* orthorhombic NpLuPO (Pmc21, No. 26), 237Np Mössbauer parameters: DFT-r2SCAN Np isomer shift relative to NpAl2 16 mm/s
* monoclinic Cu2VO7P (Cm, No. 8): r²SCAN+U calculated bandgap energy 2.11 eV
* cubic CeS (Fm-3m, No. 225): DFT-r2SCAN reflectivity at 450 nm 43 %, reflectivity at 550 nm 51 %, reflectivity at 633 nm 46 %, reflectivity at 650 nm 43 %
* monoclinic Y6P3TeS2 (C2/m, No. 12): DFT-r2SCAN energy width ΔE of the hyperbolic window 0.00 eV, avg. Im ε_inter for λ from 800 to 2500 nm 4.7
* YScIr2Ga4 (Amm2): DFT-r2SCAN average volume per atom 17.5 Å3/atom
* HfTi3CN3 (Pm-3m): DFT-r2SCAN reflectivity at 450 nm 23 %, reflectivity at 550 nm 32 %, reflectivity at 633 nm 55 %, reflectivity at 650 nm 59 %
* orthorhombic Nb2Ba2O7 (Cmc21, No. 36): r²SCAN + SOC valence-band spin splitting 1 meV, energy separation of the spin-split conduction bands 0.00 meV, conduction-band spin-splitting constant α 0.06 eV Å
* MoCr2Ge (P42/mmc): DFT-r2SCAN electron occupation of the 4d subshell per molybdenum atom 5.4, occupied Mo 4d band center relative to the Fermi level -2.88 eV, electron occupation of the 3d subshell per chromium atom 5.1, occupied Cr 3d band center relative to the Fermi level -2.31 eV, electron occupation of the 4s subshell per germanium atom 1.3, occupied Ge 4s band center relative to the Fermi level -10.13 eV
* tetragonal Yb2SrSbBr3 (P4/mmm, No. 123): r²SCAN+rVV10 average volume per atom 33.1 Å3/atom
* tetragonal MnZn2MgO4 (I-42m, No. 121): DFT-HSE06 calculated bandgap energy 2.28 eV
* orthorhombic Gd5Si4 (Pnma, No. 62): DFT-r2SCAN formation energy -0.82 eV/atom
* tetragonal Pt3RhNi2 (P4/mmm, No. 123): DFT-r2SCAN magnetisation μ0M 0.58 T, spin polarization at the Fermi level -53 %
* triclinic Ti6CBr12 (P-1, No. 2): DFT-HSE06 calculated bandgap energy 1.73 eV
* orthorhombic SnCuLa2Se5 (Cmc21, No. 36): r²SCAN+rVV10 La 5d PDOS at EF (states/eV/La atom) 0.13, La 4f PDOS at EF (states/eV/La atom) 0.058, Cu 3d PDOS at EF (states/eV/Cu atom) 0.23, Sn 5s PDOS at EF (states/eV/Sn atom) 0.57, Sn 5p PDOS at EF (states/eV/Sn atom) 0.068, Se 4p PDOS at EF (states/eV/Se atom) 0.29
* tetragonal HfSiSe (P4/nmm, No. 129): DFT-r2SCAN shear modulus μ 44.4 GPa, E-modulus 103 GPa, ν 0.16, crystallographic density Dx 8.20 g/cm3, bulk modulus B 17.9 GPa, universal anisotropy index A^U 12; vs experimental value: density = 8.65 g/cm³ (tetragonal, X-ray density)
* orthorhombic AlIn2Pd8 (Immm, No. 71): DFT-r2SCAN maximum ρλ over the transport axes 19.9 ×10⁻¹⁶ Ω m²